[PBEsol+DMFT] Fe4Co3 [No. 139]: largest local d moment surviving at long times in the paramagnet = 2.266 μB, maximum equal-time d-shell moment = 2.589 μB
[Tersoff (force field)] Si3Ge7 [I-4m2], +2.4% uniaxial strain along [100], other dimensions held: energy difference ΔE with respect to the unstrained lattice = 6.276 meV atom⁻¹, uniaxial stress (+ tensile, − compressive) = 3.793 GPa
[rev-vdW-DF2] Y2CBrCl [No. 1]: volume per atom = 22.7 A^3/atom
[rMGGAC] layered perovskite Sr2MoO4 [No. 139], -1% axial strain in the [001] direction: density of states N(E) averaged over approximately EF ± 0.2 eV = 0.359 states/eV per atom